Computed values

Ca2IrPdP2 (space group Pmc21) | Ziman's formula (on r²SCAN's electron-phonon coupling, with PBEsol's spin-orbit correction) | temperature coefficient of the phonon-limited resistivity at room temperature (r2SCAN, with any spin-orbit correction) 0.367 % per K
PtGe2 (space group Pnnm) | Ziman's formula (on r²SCAN's electron-phonon coupling, with PBEsol's spin-orbit correction) | temperature coefficient of the phonon-limited resistivity at room temperature (r2SCAN, with any spin-orbit correction) 0.356 % per K
W (space group Im-3m) | Ziman's formula (on r²SCAN's electron-phonon coupling, with PBEsol's spin-orbit correction) | temperature coefficient of the phonon-limited resistivity at room temperature (r2SCAN, with any spin-orbit correction) 0.369 % per K
VW2C2 (space group R-3m) | Ziman's formula (on r²SCAN's electron-phonon coupling, with PBEsol's spin-orbit correction) | temperature coefficient of the phonon-limited resistivity at room temperature (r2SCAN, with any spin-orbit correction) 0.391 % per K
IrAuIn4 (space group P4/mmm) | Ziman's formula (on r²SCAN's electron-phonon coupling, with PBEsol's spin-orbit correction) | temperature coefficient of the phonon-limited resistivity at room temperature (r2SCAN, with any spin-orbit correction) 0.345 % per K